Computed values

crystal, symmetry, system, theory, result
Ca4Si2Se7S, Pm, -, PBEsol0, computed bandgap energy 3.99 eV
AuCu2Al, Pmmm, -, MN15-L, "near-Fermi-level density of states (DOS, window half-width ≈ 0.2 eV) 0.295 states/eV per atom; average v_F 9.888 10⁵ m/s"
Nb2RuNi, P4/mmm, same cell size and shape as W2RuNi, BEEF-vdW, total magnetic moment per atom 0.00 μB per atom
SrLaAsS, R3m, +1.8% shear strain between [11-20] and [0001], r2SCAN, average nearest-neighbor distance 3.020 Å; shortest La–X distance (X in the first shell) 2.985 Å; largest La–ligand distance in the first coordination shell 3.084 Å